First-principles data

- 3R-tungsten(IV) sulfide, -2.4% uniaxial strain parallel to [1-100]: HSE06+D3 theoretical band gap Eg 1.8 eV; vs expt.: unstrained WS2 (3R, R3m): optical gap 2.07 eV
- LaSbO3 [R3m]: DFT (r2SCAN) mean atomic volume 21 Å³ per atom
- hexagonal Ta2VN3 [P-62c]: DFT-PBEsol bulk modulus B0 314 GPa
- monoclinic PbB2Se3S [C2]: TASK (remark: doubtful) electron effective mass m* 0.77 mₑ
- cubic LiPd2Sn [Fm-3m]: HISS+SOC (remark: without LO-TO splitting) highest optical phonon frequency at Γ 358 cm^-1
- trigonal SrRu2O6 [P-31m]: GAM frequency of the lowest Γ-point optical mode (negative values denote imaginary frequencies) 115.4 cm^-1
- trigonal W2Si [P-3m1]: r2SCAN+rVV10 ΔHf 0.2 eV atom⁻¹
- orthorhombic Sn4O2F2IBr [Cmm2]: SevenNet-l3i5+D3(BJ) (machine-learned potential) ΔHf -1.5 eV atom⁻¹
- tetragonal PbNb2GaSb2 [P-4m2]: DFT (r2SCAN) ΔHf -0.1 eV atom⁻¹
- tetragonal TaWMo3 [I4mm]: SevenNet-0 (machine-learned potential) frequency of the lowest Γ-point optical mode (negative values denote imaginary frequencies) 65.58 cm^-1
- MgCdO2 [R-3m]: SCAN ΔHf -2.1 eV atom⁻¹
- orthorhombic Ba2Cd2Cu4ZnHg [C222]: BEEF-vdW ΔHf -0.1 eV atom⁻¹
- K2MgGeTe4 [I-42m]: vdW-DF2 (remark: without LO-TO splitting) highest optical phonon frequency at Γ 239 cm^-1
- AlB2-type TaB2 [P6/mmm], -1% uniaxial strain along [11-20]: PET-MAD-S 1.6 (machine-learned potential) frequency of the lowest Γ-point optical mode (negative values denote imaginary frequencies) 413.6 cm^-1
- orthorhombic Al4NAs3 [Amm2], (001) biaxial strain, ε = +1%: mBEEF (remark: doubtful: so small a gap may close between the k-points) theoretical band gap Eg 0.0 eV
- In3Al2AsSb4 [R3m], -2% biaxial strain in the (10-10) plane: DFT-PBEsol frequency of the lowest Γ-point optical mode (negative values denote imaginary frequencies) 24.39 cm^-1